First-principles data

Nb6MoRh (Cmmm) was studied in GGA-PBEsol, where its bulk resistivity at room temperature equals 11 μΩ·cm.
Mo2Al3 (Fdd2, orthorhombic) was studied in GGA-PBEsol, where its bulk resistivity at room temperature equals 92 μΩ·cm.
TiZn2Si (P4/mmm, tetragonal) was studied in r²SCAN, where its bulk resistivity at room temperature equals 8 μΩ·cm.
Nb4AlSiC2 (P-6m2, hexagonal) was studied in r²SCAN, where its bulk resistivity at room temperature equals 18 μΩ·cm.
Within GGA-PBEsol, SrCaAu2 (Fm-3m, cubic) is found to have a bulk resistivity at room temperature of 13 μΩ·cm.
Within GGA-PBEsol, Zr3Nb3Ir2 (Pmm2) is found to have a bulk resistivity at room temperature of 37 μΩ·cm.
TiMo2 (Cmcm, orthorhombic) was studied in GGA-PBEsol, where its bulk resistivity at room temperature equals 13 μΩ·cm.
Within GGA-PBEsol, CaPd2PAs (I4mm, tetragonal) is found to have a bulk resistivity at room temperature of 22 μΩ·cm.
Within r²SCAN, Mg4IrPtSi2 (P-6m2, hexagonal) is found to have a bulk resistivity at room temperature of 8 μΩ·cm.
Au3Ag (Cmmm, orthorhombic) was studied in GGA-PBEsol, where its bulk resistivity at room temperature equals 3 μΩ·cm.
beta-LiAl (Fd-3m, cubic) was studied in r²SCAN (remark: doubtful: two programs disagree under PBEsol), where its bulk resistivity at room temperature equals 39 μΩ·cm. As measured, it has a resistivity of 10 μΩ cm (NaTl type, approximate value).
BaPdGe3 (I4mm) was studied in r²SCAN, where its bulk resistivity at room temperature equals 22 μΩ·cm.
MgAuZn2 (P4/mmm, tetragonal) was studied in GGA-PBEsol, where its bulk resistivity at room temperature equals 7 μΩ·cm.
Within r²SCAN, NbTa2Mo3 (Amm2, orthorhombic) is found to have a bulk resistivity at room temperature of 7 μΩ·cm.
Hf4ZrRh (P4/mmm, tetragonal) was studied in r²SCAN, where its bulk resistivity at room temperature equals 49 μΩ·cm.
Within GGA-PBEsol, LaYAuGe (Amm2, orthorhombic) is found to have a bulk resistivity at room temperature of 76 μΩ·cm.
Within GGA-PBEsol, AuCu5Ga2 (I4/mmm, tetragonal) is found to have a bulk resistivity at room temperature of 7 μΩ·cm.
AgCuZn2 (I4/mmm, tetragonal) was studied in r²SCAN, where its bulk resistivity at room temperature equals 5 μΩ·cm.
Ti2MoPd3Ge3 (Amm2) was studied in r²SCAN (remark: doubtful), where its bulk resistivity at room temperature equals 368 μΩ·cm.
Ti3ZrRu4 (Pmmm, orthorhombic) was studied in GGA-PBEsol, where its bulk resistivity at room temperature equals 6 μΩ·cm.
PtCuGa4 (P4/mmm) was studied in r²SCAN, where its bulk resistivity at room temperature equals 11 μΩ·cm.
Y2PtCu (P4/mmm, tetragonal) was studied in GGA-PBEsol, where its bulk resistivity at room temperature equals 19 μΩ·cm.
Within GGA-PBEsol, Hf3TiC4 (Pmmm, orthorhombic) is found to have a bulk resistivity at room temperature of 16 μΩ·cm.
BaAuIn5 (P4/mmm, tetragonal) was studied in GGA-PBEsol, where its bulk resistivity at room temperature equals 31 μΩ·cm.
Lu2ZnSb (Amm2, orthorhombic) was studied in r²SCAN, where its bulk resistivity at room temperature equals 34 μΩ·cm.
PtCu (Cmcm, orthorhombic) was studied in r²SCAN, where its bulk resistivity at room temperature equals 10 μΩ·cm.
TaAuPtNi (I-4m2, tetragonal) was studied in r²SCAN, where its bulk resistivity at room temperature equals 53 μΩ·cm.
Within GGA-PBEsol, RuPdSi (F-43m, cubic) is found to have a bulk resistivity at room temperature of 9 μΩ·cm.
Within r²SCAN, TaNbInC (P-6m2) is found to have a bulk resistivity at room temperature of 23 μΩ·cm.
HfNbC (Pmn21, orthorhombic) was studied in GGA-PBEsol, where its bulk resistivity at room temperature equals 29 μΩ·cm.
Within GGA-PBEsol, CdZr3N (Pmmm, orthorhombic) (on the lattice of MgZr3N) is found to have a bulk resistivity at room temperature of 39 μΩ·cm.
Sr2PdCuAs2 (P-6m2, hexagonal) was studied in GGA-PBEsol (remark: doubtful), where its bulk resistivity at room temperature equals 26 μΩ·cm.